the reaction IrCp(CO)2* → Ir(cyclo[CCHCHCHCH])(CO)2* + H* on Ir(111) precovered with 3.7 NH per nm² (1.61 nm² cell) was studied in harmonic transition-state theory on rev-vdW-DF2 (remark: this method missed its lab check on clean surfaces' barriers; the layer has a lower arrangement that the search missed; the layer rearranges into a higher form than its reference, and a lower one may exist; the search may have missed a lower arrangement of the layer; may be too fast, as any rise to the separated fragments isn't counted), where its log₁₀ of the reaction probability per gas-surface collision at 300 °C, without blocking by the layer equals 0.0. Within harmonic transition-state theory on r2SCAN+rVV10//rev-vdW-DF2, the reaction Ru(C2H5)Cp(CO)2* → Ru(C2H5)(CO)2* + (Cp)* on Ru(0001) precovered with 3.1 C2H5 per nm² (1.59 nm² cell) (remark: the same calculation in rev-vdW-DF2 missed its lab check on clean surfaces' barriers; the barrier may be too high, as the path starts above the reactants' lowest state; the path may rise further; any barrier to entering the layer is left out; only an estimate, as no saddle converged; may be too fast, as any rise to the separated fragments isn't counted) is found to have a log₁₀ of the reaction probability per gas-surface collision at 300 °C, without blocking by the layer of 0.0. Within harmonic transition-state theory on RPBE//rev-vdW-DF2, the reaction Rh(EtCp)(cod)* → Rh(cyclo[CCH2CH2CHCHCH2CH2CH])(EtCp)* + H* on Rh(100) (cod: 1,5-cyclooctadiene) (remark: the path may rise further; only an estimate, as no saddle converged; further bonds break past the saddle) is found to have a log10 of the reactive sticking probability at 300 °C of -6.9. Within harmonic transition-state theory on RPBE//rev-vdW-DF2, the reaction Si2H6* → 2 SiH3* on Mo(110) precovered with 2.3 (Cp) per nm² (1.75 nm² cell) (remark: the path may rise further; any barrier to entering the layer is left out; only an estimate, as no saddle converged) is found to have a log₁₀ of the reaction probability per gas-surface collision at 300 °C, without blocking by the layer of -9.3.